r2SCAN meta-GGA run on WMg₆TeO₁₂ (R3̄) (remark: doubtful) finished: conduction-band effective mass = 3.50 m0
r²SCAN+rVV10 run on ordered Hf₀.₇₅Zr₀.₂₅O₂ (Amm2), -1.6% axial strain in the [100] direction finished: conduction-band effective mass = 0.90 m0
r2SCAN meta-GGA run on K₂PO₃F (Pnma) finished: conduction-band effective mass = 0.53 m0
GGA-PBE run on KTaO3 (Pm-3m), -1% biaxial strain in the (001) plane finished: conduction-band effective mass = 0.40 m0 [measured: unstrained KTaO3 (perovskite, Pm-3m): electron mass = 0.8 m_e (density-of-states, Seebeck coefficient)]
GGA-PBE run on SrPbCl4 (R-3m) finished: conduction-band effective mass = 0.77 m0
RPBE run on Ba2HfZrO6 (Fm-3m), -3% biaxial strain in the (001) plane finished: conduction-band effective mass = 0.47 m0
GLLB-SC run on β-tridymite SiO₂, +1.6% equibiaxial strain in (101̄0) finished: conduction-band effective mass = 0.61 m0 [measured: SiO2 (amorphous): electron mass = 0.5 m_e (film, tunnelling effective mass, thermally grown thin oxide, Fowler-Nordheim tunnelling)]
GGA-PBE run on B₂PN, isolated sheet (remark: doubtful: the differences between the cells may be largely numerical noise or rounding) finished: conduction-band effective mass = 0.56 m0